{"compound": "c-In2O3", "system": "S_O, charge +1, spin 1/2, about C1 symmetry, nucleus: In with 6 O at 2.16 to 2.23 Å, 3.5 Å from the atom with the most spin", "method": "PBEsol on HSE06 geometries", "remark": "this charge is never the stable one; the isotropic part lacks core polarization", "isotropic part of the ¹¹⁵In hyperfine interaction [MHz]": -49.2, "anisotropic ¹¹⁵In hyperfine interaction constant b (A∥ = a + 2b) [MHz]": -1.09}